With r²SCAN+rVV10, we obtain for C4N5S3 (P-1, no. 2) (at 6 GPa) a density of states within about 0.4 eV of the Fermi level of 0.133 states/eV per atom.
With DFT-PBEsol, we obtain for Cs3ReO4 (Imm2, no. 44) a hole mass (harmonic mean over directions) of 2.834 m_e.